Q: What does r2SCAN+DMFT at 600 K with a fixed double counting, paramagnetic, with an assumed rate for phonons give for η-diiron carbide?
A: The electrical resistivity at 600 K from dynamical mean-field theory is 93 μΩ·cm.